When Na8TbPaMo8O32 (I-4, #82) is calculated with HSE06 (remark: 4f levels left out), the calculated electronic band gap is 4.69 eV.
We ran HSE06 on digallium tritelluride (Imm2, #44) and found that its calculated electronic band gap is 0.95 eV. Experiment gives Ga2Te3 (sphalerite type, F-43m) a band gap of 1.1 eV.